ZrHfC<sub>2</sub> (space group R-3m) by PBEsol => electronic density of states near the Fermi level (within about 0.2 eV) 0.146 states/eV per atom
Mg<sub>2</sub>Au<sub>3</sub> (0001) (space group P-3m1), t<sub>film</sub> = 11.2 Å by LDA (VWN) (remark: doubtful) => electronic density of states near the Fermi level (within about 0.2 eV) 0.376 states/eV per atom
Si2CGe (space group R3m), (11-20) surface, 6.6 Å film by revPBE+D3(BJ) => electronic density of states near the Fermi level (within about 0.2 eV) 0.314 states/eV per atom
L12 Co<sub>3</sub>Ta (111), t<sub>film</sub> = 10.5 Å by PBEsol => electronic density of states near the Fermi level (within about 0.2 eV) 1.398 states/eV per atom
HfZrN2 (space group I41/amd), (001) surface, 4.5 Å film by PBE => electronic density of states near the Fermi level (within about 0.2 eV) 0.497 states/eV per atom
Ag (elemental silver) by LDA => electronic density of states near the Fermi level (within about 0.2 eV) 0.276 states/eV per atom, average v<sub>F</sub> 13.83 10⁵ m/s
TaTiC<sub>2</sub> (110) (space group P4/mmm), t<sub>film</sub> = 11.0 Å by optB88-vdW => electronic density of states near the Fermi level (within about 0.2 eV) 0.331 states/eV per atom
MoNb (010) (space group Cmmm), t<sub>film</sub> = 6.9 Å by PBE => electronic density of states near the Fermi level (within about 0.2 eV) 1.052 states/eV per atom
AgCo (11-20) (space group P-6m2), t<sub>film</sub> = 6.7 Å by PBEsol => electronic density of states near the Fermi level (within about 0.2 eV) 1.182 states/eV per atom, spin polarisation near the Fermi level -73.86 %, largest atomic spin magnetic moment 1.819 μB
SnIn, (010) surface slab, ~10 Å thick ({110} of the parent cubic lattice), outermost In replaced by Tl by PBEsol (remark: doubtful) => electronic density of states near the Fermi level (within about 0.2 eV) 0.540 states/eV per atom
Pb<sub>3</sub>Sr<sub>2</sub> (space group P4/mbm) by PBEsol => electronic density of states near the Fermi level (within about 0.2 eV) 0.582 states/eV per atom
LaPdGa3 (space group I-4m2) by LDA => electronic density of states near the Fermi level (within about 0.2 eV) 0.415 states/eV per atom
RhSi (rhodium silicide) (space group P2<sub>1</sub>/c), (001) surface, t<sub>film</sub> = 7.7 Å by PBE => electronic density of states near the Fermi level (within about 0.2 eV) 0.399 states/eV per atom
NiCuAl (space group Cm), (010) surface, 5.5 Å film by r2SCAN => electronic density of states near the Fermi level (within about 0.2 eV) 0.496 states/eV per atom
SnCuAu<sub>2</sub> (space group P4mm) by PBEsol => electronic density of states near the Fermi level (within about 0.2 eV) 0.291 states/eV per atom, average v<sub>F</sub> 9.545 10⁵ m/s
Ru<sub>3</sub>Pd (space group Pm-3m) by PBE => electronic density of states near the Fermi level (within about 0.2 eV) 1.168 states/eV per atom, average v<sub>F</sub> 5.164 10⁵ m/s
Tl<sub>3</sub>Gd (111) (space group Pm-3m), t<sub>film</sub> = 5.5 Å by WC (remark: doubtful) => electronic density of states near the Fermi level (within about 0.2 eV) 1.145 states/eV per atom, spin polarisation near the Fermi level -31.14 %
alpha-NiS (space group P63/mmc), (10-10) surface, 8.8 Å film by PBE => electronic density of states near the Fermi level (within about 0.2 eV) 0.707 states/eV per atom
pyrite-type NiS2 (space group Pa-3), (001) surface, 5.5 Å film by PBEsol => electronic density of states near the Fermi level (within about 0.2 eV) 0.505 states/eV per atom
FeB-type manganese monoboride (001) (space group Pnma), t<sub>film</sub> = 8.1 Å by PBE => electronic density of states near the Fermi level (within about 0.2 eV) 0.633 states/eV per atom, spin polarisation near the Fermi level 30.54 %, largest atomic spin magnetic moment 2.262 μB
HfSeTe (space group P3m1), atomically thin sheet, 5 layers thick by PW91 => electronic density of states near the Fermi level (within about 0.2 eV) 0.214 states/eV per atom
NiFeMn (110) (space group I4mm), t<sub>film</sub> = 5.2 Å by r2SCAN+rVV10 => electronic density of states near the Fermi level (within about 0.2 eV) 0.649 states/eV per atom, spin polarisation near the Fermi level -56.35 %, largest atomic spin magnetic moment 3.984 μB
CrB-type calcium monosilicide by r2SCAN => electronic density of states near the Fermi level (within about 0.2 eV) 0.381 states/eV per atom, average v<sub>F</sub> 3.991 10⁵ m/s
TaSi<sub>3</sub>C<sub>4</sub> (space group P3m1) by r2SCAN => electronic density of states near the Fermi level (within about 0.2 eV) 0.293 states/eV per atom
TiSi, (100) film, about 11 Å thick, with Hf for the outermost Ti by PBE (remark: doubtful) => electronic density of states near the Fermi level (within about 0.2 eV) 0.593 states/eV per atom
Co (cobalt) (space group Fm-3m), (110) surface, t<sub>film</sub> = 7.4 Å by PBEsol => electronic density of states near the Fermi level (within about 0.2 eV) 1.069 states/eV per atom, spin polarisation near the Fermi level -74.05 %, largest atomic spin magnetic moment 1.803 μB
AuCd-type IrMo (100), t<sub>film</sub> = 13.4 Å by PBE => electronic density of states near the Fermi level (within about 0.2 eV) 0.787 states/eV per atom
HfP (hafnium phosphide) (space group Fm-3m), (001) surface, t<sub>film</sub> = 15.7 Å by PBEsol => electronic density of states near the Fermi level (within about 0.2 eV) 0.399 states/eV per atom
SnSi<sub>5</sub>C<sub>2</sub> (010) (space group Cm), t<sub>film</sub> = 5.4 Å by PBE => electronic density of states near the Fermi level (within about 0.2 eV) 0.438 states/eV per atom
Sn<sub>2</sub>Mg<sub>2</sub>As<sub>3</sub> (11-20) (space group R3m), t<sub>film</sub> = 6.1 Å by PBE => electronic density of states near the Fermi level (within about 0.2 eV) 0.266 states/eV per atom
Fe3CoNi2 (space group C2/m), (010) surface, 3.6 Å film by PBE => electronic density of states near the Fermi level (within about 0.2 eV) 1.376 states/eV per atom, spin polarisation near the Fermi level -72.84 %, largest atomic spin magnetic moment 2.903 μB
Co<sub>3</sub>Fe (110) (space group P4/mmm), t<sub>film</sub> = 7.1 Å by PBE => electronic density of states near the Fermi level (within about 0.2 eV) 1.231 states/eV per atom, spin polarisation near the Fermi level -72.00 %, largest atomic spin magnetic moment 2.984 μB